compound  system  theory  remark  ¹¹⁵In NQCC (C_Q) [MHz]
amorphous InGaZnO4 of low density (5.24 g/cm³)  In atom (bonded to 5 O; 3.90 Å from the defect) at an O vacancy holding one H (charge +1; as H on metal; the missing O was bonded to 1 Ga and 2 Zn; nearest metals Ga at 1.6 Å, Zn at 2.0 Å, Zn at 2.1 Å, Zn at 3.4 Å and Ga at 3.6 Å)  LAK on r2SCAN geometries  such values missed their lab check, which had only other elements; a learned potential made the glass  -159